r²SCAN+rVV10 gives the reaction O-H* + Hf(NMe2)4 → O-Hf(NMe2)3* + HNMe2 (Hf(NMe2)4 = tetrakis(dimethylamido)hafnium) at a full inhibitor layer of methanesulfonic acid (bound by MeSO3H + OH* → CH3SO3* + H2O; 3.4 per nm²), less one molecule per cell, on OH-terminated amorphous SiO2 (4.1 OH nm⁻²) (1.45 nm² cell) (remark: an unconfirmed saddle; one patch of a glass that a learned potential made; the slab has a lower form) a Bader charge of the reacting O atom at the transition state of -1.59 e, a Bader charge of the reacting H atom at the transition state of 0.48 e, a Bader charge of the reacting Hf atom at the transition state of 2.48 e and a Bader charge of the reacting N atom at the transition state of -1.19 e.